## InAl<sub>2</sub>Sb<sub>3</sub> [Cc]
r²SCAN and r²SCAN+rVV10 results
remark: signs depend on the cell's orientation
electro-optic coefficient r<sub>51</sub>: 1.60 pm/V
electro-optic coefficient r<sub>13</sub>: 1.56 pm/V
electro-optic coefficient r<sub>53</sub>: -0.10 pm/V
electro-optic coefficient r<sub>31</sub>: 0.01 pm/V

## Tl<sub>4</sub>SiS<sub>4</sub> [Cc]
r²SCAN and r²SCAN+rVV10 results
remark: signs depend on the cell's orientation
electro-optic coefficient r<sub>11</sub>: -12.4 pm/V
electro-optic coefficient r<sub>31</sub>: -3.86 pm/V
electro-optic coefficient r<sub>13</sub>: -3.82 pm/V
electro-optic coefficient r<sub>51</sub>: -3.46 pm/V
electro-optic coefficient r<sub>42</sub>: -2.62 pm/V
electro-optic coefficient r<sub>62</sub>: 1.37 pm/V

## Rb<sub>2</sub>PbO<sub>3</sub> [Cmc2<sub>1</sub>]
r²SCAN results
remark: signs depend on the cell's orientation
electro-optic coefficient r<sub>23</sub>: 3.04 pm/V
electro-optic coefficient r<sub>42</sub>: 2.47 pm/V
electro-optic coefficient r<sub>51</sub>: -1.83 pm/V
electro-optic coefficient r<sub>13</sub>: -1.42 pm/V
electro-optic coefficient r<sub>33</sub>: -1.41 pm/V

## ordered Mg<sub>0.5</sub>Zn<sub>0.5</sub>Se [Cm]
r²SCAN and r²SCAN+rVV10 results
remark: signs depend on the cell's orientation
electro-optic coefficient r<sub>11</sub>: -1.48 pm/V
electro-optic coefficient r<sub>23</sub>: 1.32 pm/V
electro-optic coefficient r<sub>42</sub>: 1.11 pm/V
electro-optic coefficient r<sub>31</sub>: 0.82 pm/V
electro-optic coefficient r<sub>53</sub>: 0.80 pm/V
electro-optic coefficient r<sub>21</sub>: 0.73 pm/V